With PBEsol, we obtain for GeSi2N4 [Imma] (-1.6% (001) biaxial strain) a length of lattice vector a of 5.495 Å, a lattice constant b of 5.515 Å, a unit-cell parameter c of 8.010 Å, a crystallographic density D_x of 5.058 g/cm3, an average nearest-neighbor distance ⟨d_NN⟩ of 1.814 Å and a shortest Ge–X distance (X in the first shell) of 1.934 Å.